Simulation summary

crystal  symmetry  system  functional  remark  net spin on all the La atoms [electrons]  net spin on all the O atoms [electrons]
hexagonal La2O3  P-3m1  vacant oxygen site, net charge -1, electron spin 1/2, O lattice position surrounded by 6 La atoms at distances averaging 2.73 Å, symmetry close to C_3v  HSE06  this charge is never the stable one; the defect's images may have set the spin's place  0.53  0.48